DFT results

Within optB88-vdW//rev-vdW-DF2, the formation of SiH* and an adsorbed fluorine atom from SiHF* on silicon-terminated C49-type TiSi2(021) (Miller indices for a < c < b) (remark: the same calculation in rev-vdW-DF2 missed its lab check) is found to have a forward barrier E_a,fwd, referenced to the adsorbed reactant of 0.61 eV.

The reaction MoH(C5H5)2* + H2 → MoH2(C5H5)2* + H* (with that H on an atom that held the fragment) on amorphous SiO2 with 4.1 OH per nm², carrying the product of O-H* + MoCp2H2 → O-MoH(C5H5)2* + H2 (1.45 nm² cell) was studied in ωB97M-V//r2SCAN+rVV10 (remark: not checked against measurements; a product has no bond to the surface, and might desorb; one patch of a glass that a learned potential made; other bonds change too; the precursor's own reaction is doubtful; the slab has a lower form), where its reaction energy from the separated reactants to the adsorbed products equals -0.30 eV.

Within optB88-vdW//rev-vdW-DF2, *CH3C(CH)O → *CH3CCH + *O on the Ni/Si-terminated NiSi(111) facet (remark: not checked against measurements) is found to have a reaction energy with each species adsorbed separately of -0.80 eV.

the oxidation of the In–P bond in the InP cluster model In(OH)2(H2O)-PH2 by H2O2 in aqueous solution (3 extra explicit H2O, [etchant] = 1 M, multistep oxidation pathway) was studied in DLPNO-CCSD(T)/CBS//B3LYP-D4 plus ωB97M-V/SMD solvation (remark: this method missed its lab check; includes the metal's uptake of water; the metal may hold too few waters), where its Gibbs free energy of the reactant complex relative to the separated reactants at 25 °C equals -5.4 kJ mol⁻¹, its Gibbs energy of the first transition state relative to the separated reactants (P-O forms, O-O breaks and 2 H transfers, 25 °C) equals 93.3 kJ/mol, its Gibbs energy of the first intermediate relative to the separated reactants (with the bond whole and no new group other than water on the metal after the oxidant has split, 25 °C) equals -291.6 kJ/mol, its Gibbs energy of the second intermediate relative to the separated reactants (with the bond whole and no new group other than water on the metal after the oxidant has split, 25 °C) equals -325.6 kJ/mol, its free energy of the In–O bond-forming transition state TS3 relative to the isolated reactants at 25 °C equals -310.2 kJ mol⁻¹ and its Gibbs energy of the third intermediate relative to the separated reactants (with the bond whole and a new group other than water on the metal after the oxidant has split, 25 °C) equals -326.2 kJ/mol.